Calculated properties

We ran HSE06 on an O interstitial in β-trisilicon tetranitride in P6₃/m (energetically preferred configuration in each charge state) (remark: a doubtful state; not checked against measurements) and found that its lowest principal value of the elastic dipole tensor for q = -2, E_F = E_VBM (positive = expansive) is -1.4 eV, its elastic dipole P_mid (intermediate eigenvalue, positive for outward expansion of the crystal), charge -2, E_F = VBM is 3.2 eV and its P_1 in the -2 charge state for E_F = E_v (elastic dipole principal values ordered P_1 ≥ P_2 ≥ P_3, positive for dilatation of the crystal) is 16.0 eV.
When a Ga atom (bonded to 4 O at 1.81 to 1.88 Å) in indium gallium oxide (amorphous, 1 In per 1 Ga) (pristine, quenched model 1) is calculated with LAK on r2SCAN geometries (remark: such values missed their lab check; a learned potential made the glass), the NQCC C_Q for Ga-71 is 14.6 MHz.
We ran transition-state theory with Eckart tunneling on ωB97M-V//ωB97X-D3(BJ) on the addition reaction MoO₂I₂ + SiH₂Cl₂ → MoO(SiH₂ClO)ClI₂ in the gas phase (remark: not checked against measurements; may be far slower at low pressure) and found that its log10 of the per-collision reaction probability at 100 °C in the high-pressure limit is -17.0, its log10 of the per-collision reaction probability at 200 °C in the high-pressure limit is -14.7, its log10 of the per-collision reaction probability at 300 °C in the high-pressure limit is -13.2 and its log10 of the per-collision reaction probability at 400 °C in the high-pressure limit is -12.1.
We ran rev-vdW-DF2 on r2SCAN+rVV10 geometries on the reaction Si-CH3 + HF → Si-F + CH4 of one molecule with one Si-CH3 bond in organosilicate glass (SiCOH) with one methyl group to each Si (modelled as Si22C22O33H66) (at one 1.86 Å bond picked for a low transition state, with the attacked Si bonded to 2 O and 2 C, and the leaving C to 3 H and 1 Si at angles of 110°, 111° and 112° to the bond) (remark: barely checked against measurements; the glass is a bond-switching model; probably about 0.2 eV too low, to judge by coupled cluster on molecules) and found that its transition state energy E_TS (referenced to the free gas and pristine glass) is 1.23 eV and its activation energy E_a from the lowest-energy pre-reaction state at the bond is 1.72 eV.
We ran r2SCAN with HSE06 band edges + a polaron self-interaction correction on interstitial Al in HfZrO4 in Cmmm (in the growth that favours it most, with chemical potentials relative to the elements of -0.49 eV for Al) (remark: a lower state may be missing; the host itself is unstable; the chemical potentials are unsure; not checked against measurements) and found that its defect formation energy of the +2 charge state for E_F at the valence band edge is -5.75 eV.
When Cs interstitial in a-Al₂O₃ (charge state q = +1, electron chemical potential at midgap, average over the cells' most stable sites) is calculated with r2SCAN+rVV10 on r2SCAN geometries (remark: not checked against measurements; a learned potential made the glass; the glass settled further in some cells), the formation energy in the Cs-rich limit (bulk Cs reference) is -0.76 eV and the formation energy with μ_Cs set to the energy of an isolated Cs atom is -1.53 eV.
We ran RPBE//rev-vdW-DF2 on the dissociation of adsorbed CH₃NCH₂ into adsorbed CH₃NCH and H on Mo(110) (remark: not checked against measurements) and found that its energy change of the surface reaction, each species adsorbed on its own is -0.59 eV.
When methoxo(methyl)bis(methylcyclopentadienyl)hafnium adsorbed on a full inhibitor layer of butanal (bound by butanal → C4H7O* + ½ H2; 3.8 per nm²) on bare (0001) face of ruthenium (1.57 nm² surface unit cell, gas-phase pressure of 10 Pa) is calculated with transition-state theory on r2SCAN+rVV10 (remark: not checked against measurements; with estimated vibrations), the log10 of the equilibrium fractional coverage by the intact molecule at 250 °C, ignoring reactions is -7.6.
We ran rev-vdW-DF2//r2SCAN+rVV10 on the reaction Sn* + Hhfac(g) → Sn(hfac)* + H* (on O) at a top Sn atom (originally bonded to 5 O) on clean rutile SnO₂(110) surface (1.29 nm² surface cell) (remark: not checked against measurements; sensitive to the slab's thickness) and found that its energy change on ligand uptake is -2.51 eV.
We ran r2SCAN+rVV10 on Mg-doped antipolar orthorhombic Pbca HfO₂ with 6.25% Mg on the cation sites and 3.12% charge-compensating O vacancies on the O sites (zero external stress, random alloy modelled by one Hf₃₀Mg₂O₆₂ SQS) and found that its Q_Bader(Mg), mean is 1.77 e, its Q_Bader(Hf), mean is 2.72 e and its Q_Bader(O), mean is -1.37 e.
We ran RPBE//r2SCAN+rVV10 on the etch step (*O)2SiF2 + HCl(g) → (*O)SiClF2 + *OH (HCl breaking the Si-O back bond; once the site has reacted with 1 HF) on amorphous SiO₂ surface with an OH density of 4.1 nm⁻² (one Si at the site coordinated before the step to F at 1.57 and 1.57 Å and O at 1.61 and 1.61 Å, 1.45 nm² simulation cell) (remark: not checked against measurements; one patch of a glass that a learned potential made; one site of one small amorphous model; the surface is metastable, as it has a lower form) and found that its adsorption energy before reaction (negative if bound) is -0.10 eV, its reaction energy relative to the separated reactants is 0.05 eV and its energy of reaction at the most stable site found, referenced to the separated reactants is -0.13 eV.
When a shorted capacitor of wurtzite GaN (0001) between Ti-ended TiC(111) electrodes (8 cation planes thick, rock-salt TiC strained to fit the film, abrupt single-domain model) is calculated with r2SCAN+rVV10 (remark: not checked against measurements; a band edge is near the Fermi level in r2SCAN+rVV10, so carriers may spill into the film), the E_⊥ in the film (normal to the film plane, negative if opposing P) is 5.2 MV/cm.
We ran r2SCAN+rVV10 with PBEsol's Born charges and ε∞ on Sn-doped rutile TiO₂ (1 Sn replacing Ti in 8 formula units) (fully strained (101) epi film on IrO₂, SG P1̄, ideal rutile axes, single domain, 0 K, const. strain) (remark: this method missed its lab check; a very soft mode makes the permittivity uncertain normal to the film; for one orientation of the dopants; undoped rutile TiO2 comes out much too soft) and found that its smallest principal component of the static permittivity tensor is 153, its second-largest eigenvalue of the total (electronic + ionic) dielectric tensor is 182 and its static relative permittivity ε_r (maximum principal value) is 2040.
We ran rev-vdW-DF2 on Al(dmap)(CH3) adsorbed on Al-terminated θ-CuAl2(001) precovered with 10.9 O per nm² (1.83 nm² cell, dmap: 1-dimethylamino-2-propoxide) (remark: the surface itself rearranges; the layer rearranges into a lower form than its reference) and found that its shortest Al_ads–Al_surf distance is 2.74 Å, its minimum adsorbate–surface O–Al distance is 1.91 Å, its adsorbate Al–C bond length is 1.98 Å, its r_max(C–C), adsorbate-internal bonds is 1.53 Å, its adsorbate Al–O bond length is 1.87 Å and its adsorbate C–O bond length is 1.46 Å.
We ran r2SCAN on Be on Al's site in α-Al2O3 in R-3c (remark: this charge state isn't settled) and found that its Bader charge on Be for defect charge state q = +3 is 1.76 e and its Bader charge on Be for defect charge state q = -1 is 1.78 e.
When an In atom (bonded to 5 O and 1 H; to 5 O without the defect; 1.90 Å from the defect) at an O vacancy holding two H (charge 0; as two H on metals; the missing O was bonded to 1 In, 1 Ga and 2 Zn; nearest metals Zn at 1.9 Å, Ga at 1.9 Å, Zn at 2.2 Å, In at 2.8 Å and Ga at 3.4 Å) in a-InGaZnO (In:Ga:Zn = 3:1:2) is calculated with r2SCAN (remark: not checked against measurements; a learned potential made the glass; with the core hole its sign may differ), the In 1s binding energy shift without final-state effects, relative to the In average in the defect-free film is -0.21 eV and the In 1s BE shift (initial state only, same atom, defective minus pristine) is -0.99 eV.
We ran rev-vdW-DF2 on a supported Mn_3 cluster on bare m-HfO₂(1̄11) (unreacted on the surface) (remark: the same calculation in r2SCAN+rVV10 missed its lab check) and found that its energy of the heaped or upright form less the flat-lying form is 0.29 eV.
When CH₃NC on β-Mo₂N(001) with both Mo and N atoms in the terminating layer is calculated with r2SCAN+rVV10//rev-vdW-DF2 (remark: the same calculation in rev-vdW-DF2 missed its lab check), the formation energy w.r.t. CH₄(g) + NH₃(g) + H₂(g) is 1.85 eV.
We ran B2GP-PLYP-D3(BJ)//ωB97X-D3(BJ) on the gas-phase dissociative ionization e⁻ + SnMe3Cl → SnMe3⁺ + Cl + 2 e⁻ (remark: not checked against measurements) and found that its thermodynamic threshold energy at 0 K is 10.53 eV.
When a complex of a native O interstitial and a H interstitial in indium gallium zinc oxide in P2/m (ordered cations, spin moment of 1 μB in the +2 charge state and 0 μB in the +1 charge state, with the +1 state in a metastable geometry) is calculated with HSE06 (remark: the pair isn't bound at some charges), the (2+/+) CTL above the VBM is 0.51 eV and the (2+/+) CTL below the CBM is 2.51 eV.
We ran r2SCAN on Pt–vacancy pair on the Al sublattice in PtAl in P2₁3 (remark: not checked against measurements) and found that its binding energy of the complex (Al vacancy and Pt on Al's site, energy cost of separating the pair) is 0.33 eV.
When atomic chlorine adsorbed on the clean (111) facet of Ir (0.98/nm² coverage) is calculated with r2SCAN+rVV10, the net atoms-in-molecules (Bader) charge on the adsorbate is -0.36 e, the ΔWF on adsorption is -0.20 eV and the unsigned net spin moment of the adsorbate by Hirshfeld population analysis is 0.00 Bohr magnetons.
We ran r2SCAN on substitutional Pt (Pt_Zr) in the off-centre configuration in zirconium disilicide in Cmcm and found that its relaxation volume in a 216-site supercell is 2.2 Å3, its minimum interatomic distance between the defect atom and Si is 2.30 Å, its Δr(Pt), displacement of the defect atom from the site centre is 0.93 Å and its Bader charge of the Pt defect atom is -1.57 e.
We ran HSE06+rVV10 on r2SCAN+rVV10 geometries on single Li atom on free-standing ML 1H-MoS₂ with an in-plane S divacancy, both vacancies in the top face at adjacent sites (remark: the same calculation in r2SCAN+rVV10 missed its lab check) and found that its binding strength at the deepest site, measured from the isolated atom (positive if bound) is 2.90 eV, its energy of the transition state for crossing the sheet, with the free atom as zero is 1.78 eV, its relative energy of the deepest site (zero: adatom on pristine sheet) is -0.98 eV and its energy relative to an adatom on the pristine sheet at the transition state for passing through is 3.71 eV.